Computed values

PBE+U predicts that trigonal Ba2PrMn3O9 (P-3c1, No. 165) (remark: 4f levels left out) has a computed gap between occupied and unoccupied bands at the sampled k-points (may overestimate the band gap, reported as 0 below 0.1 eV) of 0.00 eV.
DFT-PBEsol predicts that RuCo3 (R-3m) has a N(E) within ~0.2 eV of EF of 1.331 states/eV per atom, an average vF of 3.099 10⁵ m/s, a spin polarisation in the vicinity of the Fermi level of -35.83 % and a highest spin moment of any atom of 1.616 μB.